First-principles data

| compound | space group | system | theory | remark | result |
|---|---|---|---|---|---|
| trigonal Zr2Hf3Se7Te3 | P3m1, trigonal | I_Se (site 6 of 7), 1 in 21 | r2SCAN+D3(BJ) | - | near-Fermi-level density of states (DOS, window half-width ≈ 0.4 eV) 0.229 states/eV per atom |
| awaruite (FeNi3) | - | Re_Fe, 1 in 8 | hybrid DFT (HSE06) | - | near-Fermi-level density of states (DOS, window half-width ≈ 0.4 eV) 0.223 states/eV per atom; spin polarization ratio near the Fermi energy -5.94 %; M_tot per cell 47.58 μB; largest on-site spin moment 3.577 μB |
| monoclinic V2Ti5HfN4 | Pm, monoclinic | - | mBEEF | - | near-Fermi-level density of states (DOS, window half-width ≈ 0.4 eV) 0.543 states/eV per atom |
| SrY2Sn9 | P4/mmm | Hf substituting for Y, 1 in 4 | hybrid DFT (HSE06) | - | near-Fermi-level density of states (DOS, window half-width ≈ 0.4 eV) 0.433 states/eV per atom |
| orthorhombic W4NbTa3 | Pmmm, orthorhombic | Sc_Ta (site 1 of 2), 16.7% Sc | HLE17 | - | near-Fermi-level density of states (DOS, window half-width ≈ 0.4 eV) 0.915 states/eV per atom |
| orthorhombic GeSi8C3 | Pmm2, orthorhombic | V_C[0] (next to 2 C), 48-atom cell | DFT-PBEsol | - | near-Fermi-level density of states (DOS, window half-width ≈ 0.4 eV) 0.279 states/eV per atom |
| 2H-NbS2 | P6_3/mmc, hexagonal | Ge_S, 1 in 16 | DFT (LDA) | - | near-Fermi-level density of states (DOS, window half-width ≈ 0.4 eV) 0.569 states/eV per atom |
| tetragonal Al4NiPt3 | P4/mmm, tetragonal | - | MS-B86bl | - | near-Fermi-level density of states (DOS, window half-width ≈ 0.4 eV) 0.372 states/eV per atom |
| monoclinic Ta2ZrHfSe8 | Cm, monoclinic | vanadium substitutional on tantalum (site 2 of 2), 1 in 4 | r2SCAN+rVV10 | doubtful | near-Fermi-level density of states (DOS, window half-width ≈ 0.4 eV) 0.322 states/eV per atom; spin polarization ratio near the Fermi energy 25.05 %; M_tot per cell 2.218 μB; largest on-site spin moment 1.946 μB |
| Cr3Si-type PtNb3 | - | Pb_Nb, 8.33% Pb | r2SCAN+SOC | - | near-Fermi-level density of states (DOS, window half-width ≈ 0.4 eV) 0.817 states/eV per atom |
| hexagonal BiSn2Cu3 | P6_3/mmc, hexagonal | Ge_Sn, 1 in 12 | SG4 | - | near-Fermi-level density of states (DOS, window half-width ≈ 0.4 eV) 0.399 states/eV per atom |
| ZrNb5N6 | P-6m2 | neutral N vacancy (site 3 of 3), 48-atom cell | DFT (r2SCAN) | - | near-Fermi-level density of states (DOS, window half-width ≈ 0.4 eV) 0.300 states/eV per atom |
| tetragonal Rh5Mg2B2Ge | P4/mbm, tetragonal | - | r2SCAN+SOC | - | near-Fermi-level density of states (DOS, window half-width ≈ 0.4 eV) 0.211 states/eV per atom |
| orthorhombic Zn6CoIr | Pmm2, orthorhombic | - | v2-sregTM | - | near-Fermi-level density of states (DOS, window half-width ≈ 0.4 eV) 0.436 states/eV per atom |
| tetragonal Cu4La2MgSi3 | P-4m2, tetragonal | - | DFT (r2SCAN) | - | near-Fermi-level density of states (DOS, window half-width ≈ 0.4 eV) 0.419 states/eV per atom |
| monoclinic Ga6PSb5 | Pm, monoclinic | V_Sb[0] (site 2 of 5), 24-atom cell | hybrid DFT (HSE06) | - | near-Fermi-level density of states (DOS, window half-width ≈ 0.4 eV) 0.093 states/eV per atom |